First-principles data

compound, symmetry, case, theory, remark, result
L10 ZnPd, -, r2SCAN structure, LAK, -, "(ρ₀λ)_a, constant mean free path 14.4 ×10⁻¹⁶ Ω m²; product of bulk resistivity and electron mean free path for current along c, with constant mean free path 7.35 ×10⁻¹⁶ Ω m²; resistivity scaling figure of merit ρλ (constant-λ approximation, from orientation-averaged σ) 10.9 ×10⁻¹⁶ Ω m²"
In2RhLi, #225, -, HSE06, not checked against measurements, "resistivity–mean free path product, constant-λ approximation 9.44 ×10⁻¹⁶ Ω m²"
NbIr, Pmma, -, LAK, not checked against measurements; the lattice has imaginary phonons at 295 K in one or more functionals, "(ρ₀λ)_a, constant mean free path 11.0 ×10⁻¹⁶ Ω m²; ρλ along the b axis at constant λ 6.62 ×10⁻¹⁶ Ω m²; product of bulk resistivity and electron mean free path for current along c, with constant mean free path 8.89 ×10⁻¹⁶ Ω m²; direction-averaged ρ₀λ product (constant mean free path approximation) 8.46 ×10⁻¹⁶ Ω m²"
AgTe3, #229, r2SCAN structure, HSE06, "without dispersion, so weakly bound layers or chains may lie too far apart; the lattice has imaginary phonons at 295 K in one or more functionals", "resistivity–mean free path product, constant-λ approximation 13.0 ×10⁻¹⁶ Ω m²"
SrMgPt, Pnma, "r2SCAN structure, axes b < a < c", LAK, -, "(ρ₀λ)_a, constant mean free path 25.4 ×10⁻¹⁶ Ω m²; ρλ along the b axis at constant λ 19.2 ×10⁻¹⁶ Ω m²; product of bulk resistivity and electron mean free path for current along c, with constant mean free path 25.6 ×10⁻¹⁶ Ω m²; resistivity scaling figure of merit ρλ (constant-λ approximation, from orientation-averaged σ) 23.0 ×10⁻¹⁶ Ω m²"
La3MgBi5, P63/mcm, r2SCAN structure, r²SCAN, "without dispersion, so weakly bound layers or chains may lie too far apart", "(ρ₀λ)_a, constant mean free path 37.9 ×10⁻¹⁶ Ω m²; product of bulk resistivity and electron mean free path for current along c, with constant mean free path 22.4 ×10⁻¹⁶ Ω m²; resistivity scaling figure of merit ρλ (constant-λ approximation, from orientation-averaged σ) 30.8 ×10⁻¹⁶ Ω m²"
HfRh, Pm-3m, r2SCAN structure, HSE06, the lattice has imaginary phonons at 295 K in one or more functionals, "resistivity–mean free path product, constant-λ approximation 6.34 ×10⁻¹⁶ Ω m²"
Pd3B, #62, "r2SCAN structure, axes c < a < b", PBEsol, -, "(ρ₀λ)_a, constant mean free path 19.4 ×10⁻¹⁶ Ω m²; ρλ along the b axis at constant λ 11.3 ×10⁻¹⁶ Ω m²; product of bulk resistivity and electron mean free path for current along c, with constant mean free path 11.3 ×10⁻¹⁶ Ω m²; resistivity scaling figure of merit ρλ (constant-λ approximation, from orientation-averaged σ) 13.2 ×10⁻¹⁶ Ω m²"
Rh2KAs2, #139, r2SCAN structure, r²SCAN, -, "(ρ₀λ)_a, constant mean free path 17.6 ×10⁻¹⁶ Ω m²; product of bulk resistivity and electron mean free path for current along c, with constant mean free path 147 ×10⁻¹⁶ Ω m²; resistivity scaling figure of merit ρλ (constant-λ approximation, from orientation-averaged σ) 24.9 ×10⁻¹⁶ Ω m²"
AlAu, #11, -, LAK, not checked against measurements, "ρλ product (constant mean free path), xx, along a 19.2 ×10⁻¹⁶ Ω m²; (ρλ)_yy along b, constant mean free path 15.2 ×10⁻¹⁶ Ω m²; ρ·λ along zz, constant mean free path 9.89 ×10⁻¹⁶ Ω m²; ρλ product (constant mean free path), xz 0.987 ×10⁻¹⁶ Ω m²; direction-averaged ρ₀λ product (constant mean free path approximation) 13.6 ×10⁻¹⁶ Ω m²"
CuLuAs2, #129, r2SCAN structure, r2SCAN + SOC, -, "(ρ₀λ)_a, constant mean free path 13.6 ×10⁻¹⁶ Ω m²; product of bulk resistivity and electron mean free path for current along c, with constant mean free path 240 ×10⁻¹⁶ Ω m²; resistivity scaling figure of merit ρλ (constant-λ approximation, from orientation-averaged σ) 19.9 ×10⁻¹⁶ Ω m²"
Pt3Ta, #11, "r2SCAN structure, axes a < b < c", HSE06, -, "resistivity scaling figure of merit ρλ (constant-λ approximation, from orientation-averaged σ) 31.8 ×10⁻¹⁶ Ω m²"
beta-molybdenum monoboride, #63, "r2SCAN structure, axes c < a < b", PBEsol, -, "(ρ₀λ)_a, constant mean free path 8.77 ×10⁻¹⁶ Ω m²; ρλ along the b axis at constant λ 7.72 ×10⁻¹⁶ Ω m²; product of bulk resistivity and electron mean free path for current along c, with constant mean free path 5.69 ×10⁻¹⁶ Ω m²; resistivity scaling figure of merit ρλ (constant-λ approximation, from orientation-averaged σ) 7.16 ×10⁻¹⁶ Ω m²"
beta-magnesium silver antimonide, -, r2SCAN structure, LAK, -, "(ρ₀λ)_a, constant mean free path 56.4 ×10⁻¹⁶ Ω m²; product of bulk resistivity and electron mean free path for current along c, with constant mean free path 64.6 ×10⁻¹⁶ Ω m²; resistivity scaling figure of merit ρλ (constant-λ approximation, from orientation-averaged σ) 58.9 ×10⁻¹⁶ Ω m²"
ScPt2In, Fm-3m, r2SCAN structure, PBEsol, the lattice has imaginary phonons at 295 K in one or more functionals, "resistivity–mean free path product, constant-λ approximation 9.67 ×10⁻¹⁶ Ω m²"
Al2Sr3Si2, #71, "r2SCAN structure, axes a < b < c", r2SCAN + SOC, -, "(ρ₀λ)_a, constant mean free path 24.4 ×10⁻¹⁶ Ω m²; ρλ along the b axis at constant λ 38.6 ×10⁻¹⁶ Ω m²; product of bulk resistivity and electron mean free path for current along c, with constant mean free path 440 ×10⁻¹⁶ Ω m²; resistivity scaling figure of merit ρλ (constant-λ approximation, from orientation-averaged σ) 43.4 ×10⁻¹⁶ Ω m²"
elemental potassium, #63, "r2SCAN structure, axes a < b < c", r²SCAN, in the main functional it relaxed into a higher symmetry, "(ρ₀λ)_a, constant mean free path 22.9 ×10⁻¹⁶ Ω m²; ρλ along the b axis at constant λ 23.0 ×10⁻¹⁶ Ω m²; product of bulk resistivity and electron mean free path for current along c, with constant mean free path 23.1 ×10⁻¹⁶ Ω m²; resistivity scaling figure of merit ρλ (constant-λ approximation, from orientation-averaged σ) 23.0 ×10⁻¹⁶ Ω m²"
RuLu, #221, r2SCAN structure, HSE06, -, "resistivity–mean free path product, constant-λ approximation 7.69 ×10⁻¹⁶ Ω m²"
kingstonite (Rh3S4), C2/m, "r2SCAN structure, axes c < a < b", PBEsol, -, "resistivity scaling figure of merit ρλ (constant-λ approximation, from orientation-averaged σ) 61.6 ×10⁻¹⁶ Ω m²"
ZrCuSiP, P4/nmm, r2SCAN structure, r²SCAN, -, "(ρ₀λ)_a, constant mean free path 26.2 ×10⁻¹⁶ Ω m²; product of bulk resistivity and electron mean free path for current along c, with constant mean free path 56.9 ×10⁻¹⁶ Ω m²; resistivity scaling figure of merit ρλ (constant-λ approximation, from orientation-averaged σ) 31.9 ×10⁻¹⁶ Ω m²"
Zn2AuAg, #225, -, r2SCAN + SOC, not checked against measurements, "resistivity–mean free path product, constant-λ approximation 8.68 ×10⁻¹⁶ Ω m²"
Mo3Re2C, P4132, r2SCAN structure, r2SCAN + SOC, -, "resistivity–mean free path product, constant-λ approximation 22.5 ×10⁻¹⁶ Ω m²"
hexagonal zirconium monophosphide, #194, r2SCAN structure, PBEsol, -, "(ρ₀λ)_a, constant mean free path 22.8 ×10⁻¹⁶ Ω m²; product of bulk resistivity and electron mean free path for current along c, with constant mean free path 37.3 ×10⁻¹⁶ Ω m²; resistivity scaling figure of merit ρλ (constant-λ approximation, from orientation-averaged σ) 26.2 ×10⁻¹⁶ Ω m²"
Re2Lu, #194, r2SCAN structure, LAK, -, "(ρ₀λ)_a, constant mean free path 15.4 ×10⁻¹⁶ Ω m²; product of bulk resistivity and electron mean free path for current along c, with constant mean free path 10.6 ×10⁻¹⁶ Ω m²; resistivity scaling figure of merit ρλ (constant-λ approximation, from orientation-averaged σ) 13.4 ×10⁻¹⁶ Ω m²"